According to r²SCAN with spin–orbit coupling, Mg2Pd (Fd-3m) (r2SCAN structure) has a product ρλ of resistivity and mean free path (constant mean free path) of 16.8 ×10⁻¹⁶ Ω m².

At the r²SCAN level, Ni₂AuSn₄ (No. 166) (remark: not checked against measurements) shows a product ρλ of resistivity and mean free path (constant mean free path, along a) of 10.5 ×10⁻¹⁶ Ω m², a product ρλ of resistivity and mean free path (constant mean free path, along c) of 24.1 ×10⁻¹⁶ Ω m² and a product ρλ of resistivity and mean free path (constant mean free path, averaged over directions) of 13.0 ×10⁻¹⁶ Ω m².